Sr2InReN4 (P-1) by DFT-r2SCAN => theoretical band-gap energy 1.65 eV